| crystal | system | functional | remark | average bond length around V [Å] | off-centre displacement of vanadium [Å] | magnetic moment per impurity atom [μ_B] | mean bond distance between the atom to be replaced and its first neighbours in the perfect host crystal [Å] |
|---|---|---|---|---|---|---|---|
| HfS2 (P-3m1) with V on 2.08% of the Hf sites (3.1×10²⁰ cm⁻³) | bulk layered crystal, periodic array of neutral dopants, at the undoped r2SCAN+rVV10 lattice, site symmetry -3m | r2SCAN+rVV10 | not checked against measurements | 2.431 | 0.00 | 1 | 2.539 |